Computed values

monoclinic HfO2, Cu interstitial defect complexed with a substitutional Al impurity at the Hf site, charge +3, spin 1/2, about C1 symmetry, nucleus: Cu with 5 O at 1.80 to 2.36 Å, 1 Al at 2.53 Å and 1 Hf at 2.68 Å, part of the defect, 3.24 Å from the atom with the most spin | PBEsol on HSE06 geometries (remark: not checked against measurements) | ⁶³Cu quadrupole coupling constant CQ 63.5 MHz
4H-SiC, Ru interstitial defect, 4H polytype, charge -1, spin 1/2, about C1 symmetry, nucleus: Si with 4 C at 1.86 to 2.00 Å and 1 Ru at 2.29 Å, 2.29 Å from the atom with the most spin | HSE (remark: the isotropic part lacks core polarization) | ²⁹Si isotropic hyperfine coupling constant 13.8 MHz | ²⁹Si anisotropic hyperfine parameter b (with A∥ = a + 2b) -0.56 MHz